Calculated properties

## calcium zinc oxysulfide [Pnma], at T = 300 K
r2SCAN meta-GGA results
median mean free path (MFP) of heat-conducting phonons: 59 nm
κ-weighted median phonon speed: 2.7 km/s
median τ of heat-carrying phonons: 20 ps

## GdZnPO [R-3m], at T = 600 K
r2SCAN meta-GGA results
lattice thermal conductivity κL in the a direction: 4.7 W m-1 K-1
lattice thermal conductivity along the b axis: 4.7 W m-1 K-1
κL along c: 2.6 W m-1 K-1

## α-BaZn₂As₂
r2SCAN meta-GGA results
constant-volume temperature coefficient of the bandgap at 300 K: -0.10 meV/K
band gap ZPR at fixed lattice parameters: -31 meV
phonon-induced band gap shift at 300 K (fixed lattice, including zero-point motion): -50 meV

## cadmium indium selenide [I-42m], at T = 600 K
r2SCAN+rVV10 results
κL along a in a single 100 nm grain: 1.7 W m-1 K-1
intragranular κ_lat along the b axis (grain size 100 nm): 1.7 W m-1 K-1
lattice thermal conductivity along the c axis within a single 100 nm grain: 1.1 W m-1 K-1

## PdTeI2 [P-1]
r2SCAN + SOC results
remark: The undoped crystal's own electrons and holes change the coefficient by 10 μV/K or more up to 10¹⁸ per cm³ at 300 K, up to 10²⁰ at 600 K and up to 10²⁰ at 900 K, and the second set's often at heavier doping and lower temperature too. Those values, of which some even have their sign reversed, hang on the gap, and on giving electrons and holes the same relaxation time. r2SCAN usually makes a gap too narrow. HSE06 gives these bands a gap of 0.49 eV
undoped Seebeck coefficient along the third-best conducting direction at 300 K: -76 μV K⁻¹
undoped Seebeck coefficient along the third-best conducting direction at 600 K: -68 μV K⁻¹
undoped Seebeck coefficient along the third-best conducting direction at 900 K: -79 μV K⁻¹

## SrZn₂N₂ [P-3m1], at T = 300 K
r2SCAN meta-GGA results
lattice thermal conductivity (kL): 8.6 W m-1 K-1
κ_lat without phonon-isotope scattering: 8.8 W m-1 K-1
lattice thermal conductivity at a grain size of 100 nm: 5.9 W m-1 K-1
lattice thermal diffusivity: 3.2 mm²/s
volumetric heat capacity at constant volume: 2.65 MJ/(m³ K)
heat-capacity-weighted anharmonic phonon linewidth as a percentage of frequency: 3.2

## HT-LCO, holes in the valence band
r2SCAN+U + SOC results
thermopower at 300 K for a doping level of 1e+18 cm⁻³: 783 μV K⁻¹
thermopower at 300 K for a doping level of 1e+19 cm⁻³: 585 μV K⁻¹
thermopower at 300 K for a doping level of 1e+20 cm⁻³: 386 μV K⁻¹
thermopower at 300 K for a doping level of 1e+21 cm⁻³: 189 μV K⁻¹

## GaRhO₃ [R-3]
r2SCAN meta-GGA results
average on-site harmonic force constant for gallium: 247 N/m
average on-site harmonic force constant for rhodium: 515 N/m
average on-site harmonic force constant for oxygen: 247 N/m